Computed values

crystal  system  method  remark  result
gaseous CrO(OH)  name: hydroxooxochromium  ωB97X-D3(BJ)  -  net atomic charge of chromium in the Hirshfeld scheme 0.66 e; Hirshfeld (stockholder) charge of the terminal O directly attached to the central Cr -0.42 e; hydroxo ligand Hirshfeld charge q(OH) -0.24 e; unpaired spin population on chromium from Hirshfeld analysis 3.12; Hirshfeld spin population on the terminal O atom bonded to the central Cr -0.15; unpaired spin population on the hydroxyl ligand from Hirshfeld analysis 0.03
hydroxylated monoclinic ZrO2(-111) surface (4.5 bridging OH/nm²)  Zr atom (in C9H24N3Zr; bonded to 3 N, and to 2 O of the surface) of the adsorbed product of the step O-H* + Zr(NEtMe)4 → O-Zr(NEtMe)3* + HNEtMe, adsorbate coverage of 0.75 per nm²  r2SCAN ΔSCF on r2SCAN+rVV10 geometries  not checked against measurements; the product may have lower forms; less sure for a transition metal in a compound  core-level Zr 3d5/2 binding-energy shift (relative to Zr bonded to 4 N in gaseous Zr(NEtMe)4) 0.12 eV; initial-state part of the Zr 3d5/2 shift (relative to Zr bonded to 4 N in gaseous Zr(NEtMe)4) 0.94 eV; final-state (screening) part of the Zr 3d5/2 shift (relative to Zr bonded to 4 N in gaseous Zr(NEtMe)4) -0.82 eV
transition state of the gas-phase reaction HfCpCl3 + Si(NH2)3 → HfCpCl2 + SiCl(NH2)3  doublet path; second reactant: a molecular model of a K centre, which is a threefold Si with an unpaired electron; surface modeled: silicon nitride  ωB97X-D3(BJ)  another of the model's groups binds in the highest saddle, which may lie too low  length of the Hf-Cl bond being cleaved 2.54 Å; Mayer bond order (MBO) of the Hf–Cl bond being broken 0.57; r_Si–Cl (forming bond) 2.35 Å; BO_Mayer(Si–Cl) of the forming bond 0.62
aqueous conversion of [TiO(C2H3O2)(OH)2(H2O)2]⁻ (distorted octahedral, singlet, ligand bound by 1 carboxyl O) to [TiO(C2H3O2)(OH)2]⁻ (tetrahedral, singlet, ligand bound by 1 carboxyl O)  balanced by liquid water; ligand, in any protonation state: acetate  LC-ωPBE-D3(BJ)/SMD//B3LYP-D4 with no outer waters  not checked against measurements  standard Gibbs free energy change at 25 °C -18.3 kJ/mol